Simulation summary

1. YNiSi3 (Cmmm): r²SCAN a-axis thermal pressure coefficient at 300 K 3.5 MPa/K, temperature derivative of thermal pressure in the b direction at 300 K 3.2 MPa/K, thermal pressure coefficient along the c axis at 300 K 3.5 MPa/K
2. pabstite (BaSnSi3O9): r²SCAN a-axis thermal pressure coefficient at 300 K 1.1 MPa/K, temperature derivative of thermal pressure in the b direction at 300 K 1.1 MPa/K, thermal pressure coefficient along the c axis at 300 K 0.49 MPa/K
3. BaPd5 (P6/mmm, no. 191): r²SCAN a-axis thermal pressure coefficient at 300 K 3.9 MPa/K, temperature derivative of thermal pressure in the b direction at 300 K 3.9 MPa/K, thermal pressure coefficient along the c axis at 300 K 4.6 MPa/K
4. GaO (gallium monoxide) (P41212, no. 92): r²SCAN a-axis thermal pressure coefficient at 300 K -0.02 MPa/K, temperature derivative of thermal pressure in the b direction at 300 K -0.02 MPa/K, thermal pressure coefficient along the c axis at 300 K 0.23 MPa/K